First-principles data

Compound; Method; Remark; Energy of the defect at the boundary minus that of the same defect in bulk TaN [eV]
Cu_i migration along the (11-22) twin boundary of WC-structure TaN; RPBE; not checked against measurements; -7.26